Calculated properties

| Formula | Space group | Case | Theory | Result | experiment |
|---|---|---|---|---|---|
| IrPtSi2 | P21/m | -0.75% biaxial strain in the (001) plane | DFT-PBE | longest Ir–neighbour distance in the first coordination sphere 3.036 Å; relative change in the (001) interplanar spacing 0.642 % | - |
| pyrite-type RuS2 | Pa-3 | - | GW (G0W0 from PBEsol) | calculated minimum vertical band gap 0.885 eV | smallest direct gap = 1.85 eV |